CsZn4P3 [P4/mmm], +2.4% uniaxial strain along [001], other dimensions held / PBEsol / energy relative to the unstrained structure 1.806 meV per atom / axial stress under uniaxial loading (tensile positive) 1.382 GPa
VZrS3Te [P3m1] / LDA / electronic density of states near the Fermi level (within about 0.2 eV) 0.481 states/eV per atom / spin polarization P close to the Fermi level 67.33 % / largest local magnetic moment (spin contribution) 1.113 Bohr magnetons